Computed values

* MAX-phase Nb2GaC: r²SCAN minimum optical phonon frequency ω_min at the Γ point (imaginary modes negative) 83.15 cm^-1
* tetragonal MgAlIn2 [No. 119], -3% (001) biaxial strain: HSE06 DOS within ~0.2 eV of EF 0.350 states/eV per atom, ⟨vF⟩ 13.90 10⁵ m/s, half-trace of the in-plane stress tensor (compression negative) -2.869 GPa
* monoclinic Hf2PtSe3STe2 [No. 8], +3% (001) biaxial strain: OFR2 calculated bandgap 0.3 eV
* orthorhombic ordered Rb0.6Na0.4I [No. 71]: r2SCAN+D3(BJ)-ATM hole eff. mass (directional harmonic avg.) 1.107 m0